Simulation summary

formula, space group, functional, remark, formation energy from the elements [eV/atom]
zirconium tin sulfide (ZrSn2S6), #148, r2SCAN+D3(BJ), -, -0.95
Fe5Ni4Si3, C2/m, SevenNet-0 (machine-learned potential), doubtful: it relaxed to a cell whose proportions differ from the given one's by over 8%, -0.35
ordered Sn0.5Ge0.5Si2N4, #82, DFT (r2SCAN), doubtful: two programs disagree under PBEsol, -0.78
ordered Ba0.25Ca0.75O, #221, hybrid DFT (HSE06), -, -2.76
calcium magnesium selenide (Ca4MgSe5), #166, r2SCAN-L, doubtful: it includes the strain energy of another functional's geometry, -2.03
V2WS4Te2, P3m1, r2SCAN+D3(BJ), doubtful: it includes the strain energy of another functional's geometry, -0.71
Mg2Cd5S5Se2, R3m, DFT (r2SCAN), -, -0.96
ordered Al0.5Ga0.5SbN2, #82, PET-OMat-S (machine-learned potential), -, 0.11
PdHF6, #12, DFT (r2SCAN), doubtful: it includes the strain energy of another functional's geometry, -1.24
TaNb2Ni2Al7 intermetallic, #8, MS2, doubtful: it includes the strain energy of another functional's geometry, -0.27
sodium nickel sulfide (Na2NiS2), #72, PET-OMat-S (machine-learned potential), not the ground state, -0.74
magnesium chromium cobalt boride (MgCrCo2B4), #47, RPA@PBEsol, doubtful: it includes the strain energy of another functional's geometry, -0.23
C4H12I6O4Ta2, P-1, r2SCAN+D3(BJ)-ATM, -, -0.76
W2Ru5, R-3m, hybrid DFT (HSE06), -, 0.22
Y2O, P-3m1, r2SCAN+rVV10, doubtful: it includes the strain energy of another functional's geometry, -2.06
zirconium niobium tungsten carbide (ZrNb2WC4), #12, DFT-PBEsol, -, -0.53